| Crystal | System | Functional | Remark | Segregation energy from the film's middle (negative if favorable) [eV per Gd] |
|---|---|---|---|---|
| antipolar o-ZrO2 (001) film (Pbca, freestanding, 6 cation layers thick) | indexed on a 10.1 × 5.3 × 5.1 Å cell, bare, doped with 2 Gd for Zr and 1 O vacancy per 53 Å² cell, dopants in the outermost cation layer | r2SCAN+rVV10 | this method missed its lab check; includes a lasting rearrangement of the host; the doped film is only metastable with the dopants in the middle; includes a rearrangement of a face with the dopants in the middle | -0.647 |